First-principles data

r²SCAN linear response, Monte Carlo run on hematite (iron sesquioxide) finished: Néel point calculated by the linear-response method = 1043 K [measured: Néel temperature = 680 °C (hematite, canted antiferromagnet)]
DFT (r2SCAN) run on AlV4(110) (I4/mmm, #139) finished: work function φ = 4.54 eV
r²SCAN+rVV10 run on indium monobromide (InBr) (Cmcm, #63), along: 0 1 0 finished: ideal tensile strength (ITS) = 1.8 GPa, elongation at peak tensile stress = 16 %
DFT (r2SCAN) run on MnNiSb (P63mc) finished: mass density = 7.69 g cm⁻³, E_coh per atom = 3.70 eV per atom, N(EF) = 0.357 per eV per atom [measured: MnNiSb (C1_b half-Heusler, F-43m): density = 7530 kg/m³]
DFT-PBE run on full-Heusler Fe2GaNb finished: mass density = 8.80 g cm⁻³, energy above the convex hull of competing phases = -67 meV/atom, E_coh per atom = 5.13 eV per atom
DFT (r2SCAN) run on Fe4O7Tl2 (Cm, #8) finished: mass density = 6.29 g cm⁻³, E_coh per atom = 4.61 eV per atom
DFT (r2SCAN) run on RuO2F (C2/c) finished: mass density = 5.41 g cm⁻³, energy above the convex hull of competing phases = 79 meV/atom, E_coh per atom = 4.45 eV per atom
DFT (r2SCAN) run on Ba3O8Ti2 (Cm, #8) finished: mass density = 5.55 g cm⁻³, E_coh per atom = 6.00 eV per atom
DFT-PBE run on NiTeTi6 (Pm-3, #200) finished: formation energy per atom = -0.26 eV per atom
DFT (r2SCAN) run on LiSc2Si2 (P4/mbm) finished: total magnetic moment per atom = 0.00 μ_B/atom
hybrid DFT (HSE06) run on CaMnSi (P4/nmm, #129) finished: calculated electronic band gap = 0.41 eV
DFT (r2SCAN) run on MnRh2Zr (Fm-3m, #225) finished: maximum local moment m_max = 4.12 Bohr magnetons, saturation magnetisation μ_0M_s = 0.90 T, magnitude of the spin polarisation P at the Fermi energy = 10 %, energetic preference for ferromagnetism over the lowest-lying alternative ordering = 70 meV per magnetic atom
hybrid DFT (HSE06) run on BBeCuSe3 (C2221, #20) finished: volume per atom = 17.0 Å³/atom
DFT (r2SCAN) run on HfIrSn (P-62m, #189) finished: formation energy per atom = -0.75 eV per atom
hybrid DFT (HSE06) run on BaDy2PdO5 (P4/mbm) (remark: 4f moments left out) finished: total magnetic moment per atom = 0.00 μ_B/atom
hybrid DFT (HSE06) run on Cs2CuSbSe4 (Fddd, #70) finished: calculated electronic band gap = 1.47 eV